(-111)-oriented monoclinic ZrO2 after surface hydroxylation (4.5 × 10¹⁴ OH/cm² in bridging sites), Zr atom (bonded to 3 N and 2 C, and to 2 O of the surface) of intact adsorbed ZrCp(NMe2)3, coverage 0.75 per nm² by PBEsol ΔSCF on r2SCAN+rVV10 geometries (remark: not checked against measurements; partly dissociated, with a bond stretched by over 18%; a bond of the surface opens; less sure for a transition metal in a compound) -> ΔEB Zr 3d5/2 relative to ZrCp(NMe2)3 in the gas phase, Zr with 3 N and 5 C neighbours 0.19 eV